Sc4CoRh2Zn in R-3m, rhombohedral | DFT-r2SCAN | G: 50.9 GPa | modulus of elasticity in tension: 133 GPa | Poisson's ratio ν: 0.31 | density: 6.30 g/cm^3 | bulk modulus −V(∂P/∂V): 116 GPa | elastic anisotropy index Aᵁ: 0.01
La11Y5O24 in C2, monoclinic | DFT-r2SCAN | valence-band hole effective mass at an angle of 17° to the reciprocal axis a*: 1.9 m_e | b-axis hole effective mass: 2.4 m_e | hole band mass in a direction inclined at 17° to [001]: 2.7 m_e
MgCu2In2 in Pmmn, orthorhombic | DFT-r2SCAN | G: 41.5 GPa | modulus of elasticity in tension: 106 GPa | Poisson's ratio ν: 0.27 | density: 6.89 g/cm^3 | bulk modulus −V(∂P/∂V): 77.4 GPa | elastic anisotropy index Aᵁ: 0.25
Y6CN2S2 in C2/m, monoclinic | DFT-r2SCAN | Vzz(S): 1.31 ×10²¹ V/m² | asymmetry parameter of the electric field gradient at S: 0.58 | size of the S NMR quadrupolar coupling CQ: 2.19 MHz | highest-frequency S NQR line: 1.16 MHz
HfAuSi in C2/m, monoclinic | DFT-r2SCAN | elastic stiffness constant C46: 2.0 GPa
LaMg2GaN in Cmcm, orthorhombic | DFT-r2SCAN | interband ε2 averaged over 800–2500 nm: 15
MgIrSb in Pnma, orthorhombic | DFT-r2SCAN | real part of the dielectric function at 633 nm: -0.38 | imaginary relative permittivity (2nk) at 633 nm: 11
Mg4Rh3Pt in I4/mmm, tetragonal | DFT-r2SCAN | D(EF): 0.41 per eV per atom
C13H11CuN3O5S in P1, triclinic | r²SCAN+rVV10 | pressure derivative of the band gap: -17.8 meV/GPa | calculated hydrostatic deformation potential of the gap (dE_g/dlnV): 0.22 eV | calculated change in the smallest direct energy gap per unit volumetric strain: 0.16 eV | bulk modulus −V(∂P/∂V): 12.1 GPa
Ba3SrTa2O9 in P63/mmc, hexagonal | DFT-r2SCAN | ab-plane hole mass: 2.3 m_e | mh* (∥ c): 38 m_e
RbMnAs in P4/nmm | r²SCAN with spin–orbit coupling | magneto-crystalline anisotropy energy density K_MCA: 0.48 MJ/m³ | E_MAE: 0.23 meV per magnetic atom
C16H17F3N2O2 in P-1, triclinic | r²SCAN+rVV10 | per-atom electron population of the occupied N(2p) states: 3.1 | occupied N 2p band center relative to the valence band maximum: -4.62 eV | per-atom electron population of the occupied F(2p) states: 5.1 | occupied F 2p band center relative to the valence band maximum: -6.53 eV
Ba3CrPu2O9 in P3m1, trigonal | r²SCAN+U | mean atomic volume: 15.2 Å³ per atom
Sr2PtZn3Al4 in P-4m2, tetragonal | DFT-r2SCAN | CIE 1976 lightness: 80 | CIELAB a*: 3 | b* (CIELAB color): 3 | C* (CIELAB color): 4
InGaS2 in C2/c, monoclinic | r²SCAN+rVV10 | conduction-band effective mass: 0.29 m_e
C11H17NO4 in Cc, monoclinic | DFT-HSE06 | calculated band gap: 6.29 eV
Cs2Ce2PuSe6 in C2/m | DFT-HSE06 | calculated band gap: 1.19 eV
LiGaSi2O6 in P21/c | DFT-r2SCAN | mh* (∥ c): 3.4 m_e | b-axis hole effective mass: 11 m_e | mh* (⊥ bc plane): 29 m_e
Cs2SrBrCl3 in Immm | r²SCAN+rVV10 | electron m* (∥ b): 0.43 m_e | electron effective mass along a: 0.43 m_e | electron effective mass me* along the c direction: 0.49 m_e
Lu2SiAt2 in R-3m, rhombohedral | r²SCAN+rVV10 | E_f: -1.07 eV/atom
Sn(HF2)F3 in C2/c, monoclinic | DFT-HSE06 | calculated band gap: 6.54 eV
Co3Pt in C2/m, monoclinic | DFT-r2SCAN | optical absorption per unit volume of a small spherical particle in water between 400 and 700 nm: 13 μm²/μm³ | optical absorption per unit volume of a small spherical particle in water between 700 and 1350 nm: 3.4 μm²/μm³
Ba2ScWO6 in R-3m, rhombohedral | r²SCAN+U | per-atom electron population of the occupied Ba(5p) states: 5.9 | occupied Ba 5p band center relative to the valence band maximum: -12.69 eV | per-atom electron population of the occupied Sc(3d) states: 1.2 | occupied Sc 3d band center relative to the valence band maximum: -4.74 eV | per-atom electron population of the occupied W(5d) states: 3.2 | occupied W 5d band center relative to the valence band maximum: -5.42 eV
Cd2P3Cl in C2/c, monoclinic | DFT-r2SCAN | energy offset between the first and second valence bands: 0.47 eV